r2SCAN+rVV10 gives Mg-doped m-ZrO2 (P21/c), 3.12 cat% Mg, with 1.56% compensating O vacancies (clamped to the polar phase's (001) plane at -3% biaxial strain, in its own lowest orientation, one quasi-random Zr31MgO63 cell) a unit-cell angle β of 97.6 °, a V/N_cation of 33.65 Å3 and a σin-plane, mean (+ tensile, − compressive) of -13.9 GPa.
r2SCAN+rVV10 + SOC gives Pd interstitial within a freestanding 2H-WSe2 monolayer (remark: the same atoms are lower as another defect; such values missed their lab check) a (+/2+) thermodynamic transition level above the valence band edge of -0.62 eV, a (+/2+) thermodynamic transition level below the conduction band edge of 2.03 eV, a position of the +2/+1 defect transition level relative to E_vac of -5.71 eV, a (0/+) thermodynamic transition level above the valence band edge of 0.28 eV, a (0/+) thermodynamic transition level below the conduction band edge of 1.13 eV and a position of the +1/0 defect transition level relative to E_vac of -4.81 eV.
LAK on r2SCAN geometries predicts that a Zn atom (bonded to 4 O at 1.90 to 2.08 Å) in amorphous In-Ga-Zn oxide (In:Ga:Zn = 2:1:1) (defect-free, quenched sample 3) (remark: such values missed their lab check; a learned potential made the glass) has a ⁶⁷Zn NMR quadrupolar coupling parameter C_Q of -24.6 MHz.
rev-vdW-DF2 gives CH2C* dissociation to CHC* + H* on I/Ir(111) with 3.9 I atoms/nm² (1.03 nm² cell) (remark: not checked against measurements) a reaction energy for separately adsorbed reactants and products of 0.89 eV.